First-principles data

The recoil ejection of TiO from the surface of clean TiN(100) surface after addition of 1.4 O/nm² (outward momentum normal to the surface imparted to the entire TiO moiety, attached via 5 Ti–N bonds with its Ti lying 1.66 Å beneath the topmost atom, 0.71 nm² simulation cell, 0 K) was studied in DFT (r2SCAN), where its mean length of its Ti-N bonds to the surface (before the kick) equals 2.29 Å, its Ti-O bond length within the group (before the kick) equals 1.66 Å, its sum of Bader charges over the group's atoms prior to recoil equals 0.99 e, its Bader charge on the kicked Ti atom before the kick equals 1.94 e and its mean Bader charge ⟨q_N⟩ of its bonding partners before the recoil equals -1.69 e.